Compound & Space group & Case & Theory & Remark & Result \\
\hline
CeZrPd₂Sb₂ & C2/m & - & DFT-r2SCAN & - & highest spin magnetic moment among all atomic sites 0.977 Bohr magnetons \\
Na₂CuAsS₄ & I-42m & - & MACE-MPA-0 (machine-learned potential) & doubtful: the cell is unstable against strain in DFT & bulk modulus K 35 GPa \\
Ir₂Au & I4/mmm & - & WC & - & electronic DOS in a window of about ±0.2 eV centered on the Fermi energy 1.063 states/eV per atom; Fermi-surface average of vF 3.716 10⁵ m/s \\
Lu₂OSeF₂ & R-3m & under biaxial strain of -1% in the (11-20) plane & DFT-r2SCAN & - & lowest zone-center optical phonon frequency (negative if imaginary) 54.95 cm⁻¹; relative permittivity εr (electronic contribution, averaged over directions) 4.634; n∞ (orientational average) 2.153 \\